Simulation summary

compound	space group	functional	result
monoclinic CmMoO$_{4}$Cl	Pc	DFT-r2SCAN	calculated E$_{g}$^dir 2.84 eV
cubic Pd$_{21}$Sn$_{2}$P$_{6}$ (palladium tin phosphide)	Fm$\bar{3}$m	DFT-r2SCAN	unscreened Drude plasma energy 1.62 eV; position of the lowest plasmon resonance 16.61 eV; localised surface plasmon Q factor (−ε$_{1}$/ε$_{2}$) for 633 nm light 0.24; solar absorptance at zero transmittance 40 %; VLT (10 nm film) 28 %; average interband ε₂ between 800 and 2500 nm 57